Calculated properties

amorphous Ta2O5 with 4.7 OH per nm², reaction [C6H5N]H* + HfCl4 → [C6H5N]HfCl3* + HCl at a full inhibitor layer of aniline (bound by aniline + OH* → C6H6N* + H2O; 3.9 per nm²), 1.27 nm² cell by r2SCAN+rVV10 (remark: not checked against measurements; one patch of a glass that a learned potential made; the slab has a lower form) => ETS − E(separated reactants) 1.35 eV, energy barrier with respect to the adsorbed state 1.97 eV, reaction energy from the separated reactants to the adsorbed products 1.09 eV, energy of the separated products relative to the separated reactants 1.18 eV
the aqueous cleavage of the Si-O bond of Si(OH)3-OSi(OH)3 (a cluster model of SiO2) by OH⁻, 2 further explicit waters, etchant at 1 mol/L, associative path by r2SCAN-D4/SMD//B3LYP-D4 (remark: this method missed its lab check; the change with temperature is unreliable) => log10 of the pseudo-first-order Eyring rate constant per bond in s⁻¹ at 80 °C and 1 mol/L etchant 5.9
zincblende AlAs in F-43m, No. 216, interstitial Cr by r²SCAN => dNN(Cr–As) at q = +2 2.48 Å, dNN(Cr–As) at q = +1 2.53 Å
t-HfO2 (112) slab in vacuum (P42/nmc, 8 cation layers), planes indexed using lattice constants 3.6, 3.6, 5.2 Å, after adsorption of 1 H2O on each face of the 36 Å² cell by LDA on r2SCAN+rVV10 geometries (remark: not checked against measurements; it may have no barrier to the lower form; only metastable) => excess energy over the bulk monoclinic (P21/c) polymorph and free H2O molecules at 0 K 328.7 meV per cation
gas-phase ion-pair formation e⁻ + AlMe(CF3) → Al(CF3)⁺ + CH3⁻ + e⁻ by r2SCAN-D4//ωB97X-D3(BJ) (remark: not checked against measurements) => minimum energy thermochemically required for the reaction at 0 K 10.53 eV
encounter complex in the gas-phase protolytic reaction of PtCl2(CO)2 with N2H4 yielding Pt(NH2NH)Cl(CO)2 and HCl, singlet state by r2SCAN-D4//ωB97X-D3(BJ) (remark: not checked against measurements) => ΔH(298 K) relative to separated reactants -29.4 kJ mol⁻¹
PO adsorbed on the (10-12) facet of TaSi2 with Si as the terminating layer by optB88-vdW//rev-vdW-DF2 (remark: the same calculation in rev-vdW-DF2 missed its lab check; some starts fell apart, so it may be short-lived) => energy of formation from H2O(g), PH3(g) and H2(g) -1.33 eV
Ar–Ru pair (neutral atoms, isolated), lowest state found, E(AB) − E(A) − E(B) by scalar-relativistic ωB97M-V (remark: not checked against measurements) => pair potential V(r) at r = 0.25 Å 8451.8 eV, pair potential V(r) at r = 0.3 Å 5606.8 eV, pair potential V(r) at r = 0.35 Å 3889.0 eV, pair potential V(r) at r = 0.4 Å 2701.2 eV, pair potential V(r) at r = 0.45 Å 1934.2 eV, pair potential V(r) at r = 0.5 Å 1425.4 eV
the reaction COOH* → CO* + OH* on Ni/Si-terminated NiSi(010) (axes b < a < c) by optB88-vdW//rev-vdW-DF2 (remark: not checked against measurements) => ΔE_rxn (species adsorbed separately) -0.73 eV
gaseous MoMeCl2⁺, triplet, cation of: dichloro(methyl)molybdenum by ωB97X-D3(BJ) => Hirshfeld charge on Mo 0.87 e, methyl ligand charge (Hirshfeld) 0.07 e, Hirshfeld partial charge on each chlorine atom 0.03 e, net Hirshfeld spin population at the Mo site 1.85, CH3 spin population (Hirshfeld) 0.07, spin population (Hirshfeld) of each chlorine atom 0.04
the gas-phase dissociative ionization e⁻ + Sb(SiMe3)2 → Sb(SiMe3) + SiMe3⁺ + 2 e⁻ by ωB97M-V//ωB97X-D3(BJ) (remark: not checked against measurements) => minimum energy thermochemically required for the reaction at 0 K 8.63 eV
amorphous gallium-zinc oxide (2:1 Ga:Zn), O atom (neighbours Ga at 1.87 Å (which has 5 O), Zn at 1.87 Å (3 O), Zn at 1.93 Å (4 O)), defect-free quenched configuration #2 by HSE06 ΔSCF on r2SCAN geometries (remark: not checked against measurements; a learned potential made the glass) => O 1s BE shift vs. mean O BE of the defect-free film -0.51 eV